Calculated properties

When nitrogen substituting for oxygen in monoclinic ZrO2 (charge +2, spin 1/2, on the O site with 3 Zr at a mean 2.09 Å, about C1 symmetry, nucleus: Zr with 6 O at 2.06 to 2.27 Å and 1 N at 2.26 Å, 2.26 Å from the atom with the most spin) is calculated with PBEsol on HSE06 geometries (remark: the isotropic part lacks core polarization), the axial ⁹¹Zr hyperfine coupling b (A∥ = a + 2b) is 0.54 MHz.